Task: estimate the rev-vdW-DF2 result for Pd substituting for one Ti atom at a depth of 1.3 Å in Al-terminated Al3Ti(110).
Answer: height of the palladium atom over the uppermost atoms of the pristine surface -1.43 Å, Pd displacement from the ideal lattice site 0.18 Å, closest palladium–aluminum contact distance 2.55 Å, QTAIM charge of Pd -1.66 e and maximal displacement magnitude among host atoms 0.13 Å